DFT results

amorphous SiO2 surface with an OH density of 4.1 nm⁻², reaction MoF6 → MoF5* + F* at a full inhibitor layer of bis(dimethylamino)dimethylsilane (bound by SiMe2(NMe2)2 + H* → SiC4H12N* + C2H7N; 2.1 per nm²), supercell area 1.45 nm², p_gas = 10 Pa by transition-state theory on HSE06-D3(BJ)//r2SCAN+rVV10 (remark: not checked against measurements; its electronic state is in doubt; one patch of a glass that a learned potential made; the slab has a lower form; with estimated vibrations) => log10 of the rate constant of the reaction from the adsorbed state in s⁻¹ (400 °C) -3.0